DFT results

Crystal; System; Functional; Remark; Result
interstitial O in a stack of amorphous HfO2 and amorphous SiO2 between TiN(001) electrodes with 1.7 more O per nm²; 2.0 Å from the electrode's outer plane at interface 2 (with the amorphous SiO2), 8.6×10¹³ per cm²; LAK; one site in one model; "number of electrons the electrode gains from the defect, from Bader analysis -0.88; Bader effective charge of the O atom (negative = electrons gained) -1.21 e"
V_O in a TiN(001)-electrode stack of amorphous Ta2O5; amorphous Ta2O5 region, 5.1 Å away from the last atomic plane of the electrode at interface 1, bonded to 3×Ta, 8.6×10¹³ cm⁻²; DFT (r2SCAN); one site in one model; "number of electrons the electrode gains from the defect, from Bader analysis 0.69; shortest cross-vacancy Ta-Ta distance 3.73 Å"